First-principles data

Compound; Space group; Case; Functional; Remark; Result
Ga3Zn3Hf; #166; -0.5% biaxial strain in the (0001) plane; HSE06; -; "near-Fermi-level density of states (DOS, window half-width ≈ 0.2 eV) 0.217 states/eV per atom; strain energy E_s 0.592 meV per atom; average in-plane normal stress (+ tensile, − compressive) -1.123 GPa"
Al5As4Sb; #166; -; PBEsol; doubtful; near-Fermi-level density of states (DOS, window half-width ≈ 0.2 eV) 0.317 states/eV per atom
NiY5Te4; #87; on the lattice of Y5NiSe4; vdW-DF3-opt2; -; near-Fermi-level density of states (DOS, window half-width ≈ 0.2 eV) 0.615 states/eV per atom
CuCoTi4; #123; -; AM05; -; "near-Fermi-level density of states (DOS, window half-width ≈ 0.2 eV) 0.683 states/eV per atom; spin polarization near the Fermi level -0.65 %; largest atomic spin magnetic moment 0.185 Bohr magnetons"